Calculated properties

vdW-DF-C09 predicts that Cd4SSeTe2 in Pmm2, #25 has an energy of formation of -0.4 eV/atom. r2SCAN+D3(BJ) gives Na2ThBrCl5 in Cm, #8 an energy of formation of -2.3 eV/atom. LDA gives Au2Cu2InSn in I4mm, #107 (remark: doubtful: it includes the strain energy of another functional's geometry) an energy of formation of -0.1 eV/atom. r2SCAN predicts that ordered Mg0.6Zn0.4S in C2/m, #12 has an energy of formation of -1.3 eV/atom. HSE06 predicts that ordered CdS0.4Se0.6 in R3m, #160 has an energy of formation of -0.8 eV/atom. PET-OMAD-S (machine-learned potential) gives TiSi4C5 in I-4m2, #119 an energy of formation of -0.2 eV/atom. PBEsol predicts that CuNiSn in P4/nmm, #129 has an energy of formation of -0.1 eV/atom. r2SCAN predicts that LaGaSe2 in R-3m, #166 has an energy of formation of -1.5 eV/atom. PBEsol gives B19′ TiPd an energy of formation of -0.6 eV/atom. HSE06+D3(BJ) predicts that PtNbSe4 in P2/m, #10 has an energy of formation of -0.5 eV/atom. optB88-vdW gives OsPdAs in F-43m, #216 an energy of formation of 0.3 eV/atom. r2SCAN gives RbLi2BiBrCl5 in P1, #1 an energy of formation of -1.7 eV/atom. r2SCAN predicts that B4NAs2Bi in I-4 has an energy of formation of 0.3 eV/atom. PBEsol gives HfGeO4 in I4_1/amd, #141 an energy of formation of -2.7 eV/atom. r2SCAN+SOC gives BaCdSn in Imm2, #44 (remark: doubtful: it includes the strain energy of another functional's geometry) an energy of formation of -0.6 eV/atom. AM05 gives BaScCuS3 in Cmcm, #63 (remark: doubtful: it includes the strain energy of another functional's geometry) an energy of formation of -1.6 eV/atom.